[r²SCAN] a-InGaZnO4 (low density, 5.24 g/cc), O atom (neighbours Zn at 1.90 Å (which has 4 O), In at 2.06 Å (5 O), In at 2.11 Å (4 O); 2.69 Å from the defect) at an O vacancy holding one H (charge 0; as H on metal; the missing O was bonded to 1 In, 1 Ga and 1 Zn; nearest metals Ga at 1.7 Å, Zn at 1.9 Å, Zn at 2.9 Å, In at 3.1 Å and In at 3.6 Å) (remark: a learned potential made the glass; it may ionize in a larger cell): spin-up minus spin-down s-electron count in the atomic PAW sphere = 0.010 electrons, p component of the local spin magnetization in the PAW sphere = 0.045 electrons
[harmonic transition-state theory on rev-vdW-DF2] the reaction MoOI3* → MoI3* + O* on Mo(110) (remark: this method missed its lab check on barriers; further bonds break past the saddle): log10(k_1/s⁻¹), forward step, T = 200 °C = 11.9, log10(k_1/s⁻¹), forward step, T = 300 °C = 12.0, log10(k_1/s⁻¹), forward step, T = 400 °C = 12.1
[PBEsol + defect scattering theory] nickel monosilicide (space group Pnma), Cu incorporated on the Ni sublattice (remark: not checked against measurements): direction-averaged residual resistivity per atomic percent in the dilute limit = 1.76 μΩ cm per at.%
[LAK on r²SCAN geometries] amorphous InGaO_x (In/Ga = 1/1), Ga atom (bonded to 4 O at 1.77 to 1.90 Å), defect-free, quenched sample 4 (remark: such values missed their lab check; a learned potential made the glass): NQCC C_Q for Ga-71 = -21.8 MHz
[HSE] theta-alumina, vacancy on the Al sublattice, charge +2, spin 3/2, on the Al site with 4 O at a mean 1.77 Å, about C1 symmetry, nucleus: O with 1 O at 1.32 Å and 1 Al at 2.16 Å, 6.36 Å from the atom with the most spin (remark: a lower, rearranged state exists; the state is in doubt; the ground state is unsure): ¹⁷O principal hyperfine coupling constant (smallest in magnitude) = 16.3 MHz, ¹⁷O principal hyperfine coupling constant (middle by magnitude) = 18.1 MHz, ¹⁷O HFC principal value A_ii (greatest in magnitude) = -91.0 MHz, core spin-polarisation contribution to A_iso(¹⁷O) = 30.5 MHz
[r²SCAN+rVV10] CF4 adsorbate on θ-TaN(0001) with 100% NH occupancy of the next N layer sites, coverage 1.12 per nm², intact (remark: an idealized termination): closest nonbonded contact between adsorbate F and surface H = 2.57 Å, largest Δd(C-F) on adsorption = 0.000 Å
[harmonic transition-state theory on r²SCAN+rVV10//rev-vdW-DF2] the reaction NH3* → NH2* + H* on Ru(10-15) precovered with 8.9 O per nm², 1.35 nm² cell (remark: the same calculation in rev-vdW-DF2 missed its lab check on clean surfaces' barriers; the layer rearranges into a higher form than its reference, and a lower one may exist; the barrier may be too high, as the path starts above the reactants' lowest state; the search may have missed a lower arrangement of the layer): log10(k_1/s⁻¹), forward step, T = 200 °C = -6.5, log10(k_1/s⁻¹), forward step, T = 300 °C = -3.1, log10(k_1/s⁻¹), forward step, T = 400 °C = -0.7, log10 of the reverse rate coefficient in s⁻¹ per surface site at 300 °C, for unit coverages of the reacting species = 3.0
[r²SCAN+rVV10//rev-vdW-DF2] CHC on O-precovered Ir(111) (7.8 O/nm²), 1.03 nm² cell (remark: the same calculation in rev-vdW-DF2 missed its lab check on clean surfaces): formation energy w.r.t. CH4(g) + H2(g) = 3.88 eV, ΔE_ads relative to the clean surface (positive = weaker adsorption) = 1.27 eV
[r²SCAN+rVV10//rev-vdW-DF2] I atom transfer from adsorbed SiH2I2 to the Si-terminated Mo3Si(110) surface, leaving SiH2I* (remark: the same calculation in rev-vdW-DF2 missed its lab check; it probably has a faster way to split): activation energy from the adsorbed reactant = 0.14 eV, transition-state energy referenced to the vapor-phase reactant = -1.83 eV
[transition-state theory on optB88-vdW//r²SCAN+rVV10] beta-Si3N4 (0001) with 6.0 OH and 6.0 NH groups per nm², reaction N-H* + RuCp2 → N-Ru(C5H5)* + CpH (RuCp2 = bis(cyclopentadienyl)ruthenium), 1.50 nm² cell, gas at 10 Pa (remark: r2SCAN+rVV10 missed its lab check on sticking probabilities; a higher saddle may lie on the way; a lower path may exist; a structure isn't fully relaxed; the slab has a lower form; with estimated vibrations): common logarithm of the forward reaction rate coefficient (per second, from the adsorbed state) at 250 °C = -12.2
[r²SCAN with HSE06 band edges] zirconia (space group Pca2_1), P incorporated on the O sublattice, on the 4a site with 3 Zr + 1 O neighbours at a mean 2.23 Å, in the growth that favours it most, with chemical potentials relative to the elements of -0.14 eV for P and -4.1 eV for O (remark: not checked against measurements): defect formation energy at the valence band maximum (q = +4) = -6.55 eV, defect formation energy at the valence band maximum (q = +3) = -4.65 eV, defect formation energy at the valence band maximum (q = +2) = -1.40 eV, defect formation energy at the valence band maximum (q = +1) = 1.01 eV, defect formation energy at the valence band maximum (q = 0) = 4.33 eV, defect formation energy at the valence band maximum (q = -1) = 7.42 eV
[r²SCAN+rVV10] freestanding (112)-oriented tetragonal HfO2 (P42/nmc) thin film with a thickness of 8 cation layers, indexed on a 3.6 × 3.6 × 5.2 Å cell, with 1 × (O added as a peroxide) on each face per 36 Å² cell (remark: not checked against measurements): effective coordination number in cation layer 7, counted from the surface with the higher vacuum level = 6.7, effective coordination number in cation layer 8, counted from the surface with the higher vacuum level = 5.8
[HISS + transition-state theory with a kT/h prefactor] threefold-coordinated Ga atom with one dangling bond and three N neighbours, near the interface between SiO2 and the polar faces of GaN, 0.7 Å into the GaN from interface 1, the Ga face, (0001), of GaN against SiO2, total charge 0, reaction: among the atoms of Ga• + HF, a step that breaks Ga-O, Ga-F, Ga-O and O-H and forms Ga-F and H-H (remark: one path at one site in one model; a more direct path may be much lower; an end point may not be fully relaxed; may include a change elsewhere in the stack; more than one step, with one saddle converged; not checked against measurements): log10 of the backward rate constant in s⁻¹, including ZPE correction, at 125 °C = 3.0, log10 of the backward rate constant in s⁻¹, including ZPE correction, at 400 °C = 7.3
[r²SCAN on r²SCAN+rVV10 geometries] amorphous SiOCN with 11 at.% H (Si40O40N18C10H14 model), one H2 molecule, at one cell's bottleneck, in a ring of 7 Si, 2 N and 5 O atoms, centred 1.76 Å from the nearest atom of the undisturbed glass, closest contact H to O 2.10 Å (remark: not checked against measurements; the glass is a bond-switching model): gas permeation barrier, taken as the maximum insertion energy along the easiest path through the glass with respect to the free gas = 1.05 eV, diffusion barrier (highest point on the lowest-barrier path through the glass, relative to the lowest-energy site) = 1.10 eV
[r²SCAN] interstitial H at the coincidence interface of Pnma NiSi(010) with Ta-terminated WC-type TaN(0001), one solute atom per 1.42 nm², matched at 5:19 surface cells, rotated by 7.4°, TaN strained by 3.5% and -3% (remark: not checked against measurements; an idealized interface, with no sites tried inside the TaN): minimum segregation energy over all sites, referenced to an interstitial site in bulk NiSi (negative = attractive) = -1.28 eV
[ωB97M-V//ωB97X-D3(BJ)] gas-phase EI fragmentation pathway CFCl2 + e⁻ → CCl2 + F⁺ + 2e⁻ (remark: not checked against measurements): thermochemical onset at 0 K = 21.58 eV
[PBE0-D3(BJ)] gaseous V(O)Et3: magnitude of the dipole moment = 2.76 D, E_HOMO = -7.49 eV, calculated E_gap (HOMO-LUMO) = 5.68 eV, zero-point correction = 511.4 kJ mol⁻¹, standard molar entropy at 298 K = 476 J/(mol K), strongest infrared absorption peak, harmonic wavenumber = 1113 cm⁻¹
[HSE06 on r²SCAN geometries] amorphous In-Ga-Zn oxide (In:Ga:Zn = 1:3:2), In atom (with a share of the trapped electrons; neighbours O at 2.23, 2.37, 2.50 and 2.50 Å; nearest metal Zn at 2.98 Å; 2.7 Å from the defect) at interstitial H (charge -1; as a hydroxyl; nearest metals Zn at 2.5 Å, In at 2.7 Å, Ga at 2.8 Å, In at 2.8 Å and In at 3.0 Å) (remark: such values missed their lab check, which had only other elements; a learned potential made the glass; metals trap two of the electrons, and in HSE06 such forms are almost never as stable as charge +1; includes a lasting rearrangement of the glass): C_Q(¹¹⁵In) = -279 MHz, EFG tensor asymmetry = 0.21
[a collision-limit estimate on PBE0-D3(BJ)] the gas-phase reaction Ge(SiH3)4 → Ge(SiH3)3 + SiH3 (remark: not checked against measurements): log₁₀ of the upper-bound high-pressure-limit rate coefficient in s⁻¹ at 200 °C = -12.2, log₁₀ of the upper-bound high-pressure-limit rate coefficient in s⁻¹ at 300 °C = -6.8, log₁₀ of the upper-bound high-pressure-limit rate coefficient in s⁻¹ at 400 °C = -2.9
[r²SCAN with semicore states] amorphous InGaO_x (In/Ga = 2/1), O atom (bonded to 4 In at 2.08 to 2.46 Å), defect-free, quenched sample 2 (remark: such values missed their lab check; a learned potential made the glass): ¹⁷O quadrupolar coupling constant C_Q = 3.23 MHz
[ωB97M-V//ωB97X-D3(BJ)] gas-phase H-loss channel CHCl2Br⁻ → CCl2Br⁻ + H (parent anion made up of loosely bound fragments) (remark: not checked against measurements): ΔE of dissociation at 0 K = 3.13 eV
[harmonic transition-state theory on rev-vdW-DF2] *CH2NCHC(CH2)O → *CH2C(O)CHNCH + *H over Cu(111) (remark: this method missed its lab check on barriers): log10(k_1/s⁻¹), forward step, T = 200 °C = 0.8, log10(k_1/s⁻¹), forward step, T = 300 °C = 3.1, log10(k_1/s⁻¹), forward step, T = 400 °C = 4.6, log10 of the reverse rate coefficient in s⁻¹ per surface site at 300 °C, for unit coverages of the reacting species = 8.2
[r²SCAN] substitutional P on the Al site at the Σ3 (112)[1-10] symmetric tilt grain boundary of CsCl-type IrAl, most stable site, one solute atom per 0.88 nm²: distance from the P solute to the nearest Ir atom = 2.45 Å, distance from the P solute to the nearest Al atom = 2.65 Å, q_Bader of the P solute = -0.04 e, Voronoi volume V_V of solute P = 13.2 Å3
[r²SCAN+rVV10] SiF4 adsorbed on OH-terminated 4H-SiC(0001), with one OH on each top Si atom, coverage 1.02 per nm², intact (remark: an idealized termination): net atoms-in-molecules (Bader) charge on the adsorbate = -0.01 e, adsorption-induced vacuum level shift = 0.05 eV